| Crystal | Space group | Method | Remark | Energy relative to the composition-weighted average of BaLaSb and BaLaAs in their I4/mmm forms [meV atom⁻¹] |
|---|---|---|---|---|
| Ba4La4Sb3As | Amm2 | WC | doubtful: it includes the strain energy of another functional's geometry | 7.522 |